NiPdSi(0001) surface in P-62m, Ni3Si2 termination above Pd3Si by r2SCAN => WF 4.83 eV
NaNdTiO4 in P4/nmm, Co on Ti's site by r2SCAN with HSE06 band edges (remark: further charges may be stable; The perfect crystal gains by a distortion that a defect or a carrier set off in another calculation, so it is probably unstable at 0 K, and these numbers are for the undistorted form; 4f levels left out) => charge-state transition level (2-/-) referenced to the VBM 3.66 eV, charge-state transition level (2-/-) under the CBM 0.62 eV